Simulation summary

Compound  Space group  Functional  Lowest zone-centre optic mode frequency (negative when imaginary) [cm^-1]
Hf6NiGa2  P-62m  HSE06 hybrid DFT  91.81